Computed values

Sr<sub>3</sub>MnO<sub>5</sub> (I4/mcm, no. 140) / r2SCAN+U / shortest Mn–O distance 1.77 Å / shortest Sr–O distance 2.47 Å